Within r²SCAN, the Ru_i–V_Al center in Ni2Al3 (space group No. 164) (vacancy on the 2d Al site, in a hole beside the vacant site) (remark: not checked against measurements) is found to have a formation energy relative to that of Ru on Al's site, at the 2d Al site of -0.16 eV, a defect formation energy relative to the lowest-energy Ru site at the Ni-rich limit where a native defect becomes spontaneous of 2.37 eV, a defect formation energy relative to the lowest-energy Ru site at the Al-rich limit where a native defect becomes spontaneous of 3.15 eV and a ΔEf relative to the most stable Ru site (midpoint chemical potentials) of 2.70 eV.